Computed values

BaMnSe<sub>3</sub> [No. 194]; r2SCAN+rVV10; formation energy -1.35 eV/atom
Pd<sub>5</sub>AuP [No. 123]; DFT-r2SCAN; formation energy -0.34 eV/atom
Y<sub>4</sub>CoAt<sub>5</sub> [No. 12]; r2SCAN+rVV10; formation energy -0.99 eV/atom
MnPd<sub>4</sub>Sb [No. 12]; DFT-r2SCAN; formation energy -0.41 eV/atom
Sc4CNSe2 [P2/m]; DFT-r2SCAN; formation energy -1.66 eV/atom
CaAg<sub>3</sub>F<sub>6</sub> [No. 65]; DFT-r2SCAN; formation energy -2.08 eV/atom
CsNp<sub>2</sub>F<sub>8</sub> [No. 12]; DFT-r2SCAN; formation energy -3.94 eV/atom
Na3Zn2PtO6 [C2/m]; DFT-r2SCAN; formation energy -1.42 eV/atom
YRhGe [No. 189]; DFT-r2SCAN; formation energy -1.02 eV/atom
YScMg2 [P4/mmm]; DFT-r2SCAN; formation energy -0.07 eV/atom
HfReSi [No. 189]; DFT-r2SCAN; formation energy -0.84 eV/atom
Na2MnRuO6 [P21/c]; r2SCAN+U; formation energy -1.55 eV/atom